{"compound": "erbium molybdenum carbide Er₂Mo₂C₃", "space_group": "C2/m", "method": "DFT-r2SCAN", "states at the Fermi level [per eV per atom]": 0.22}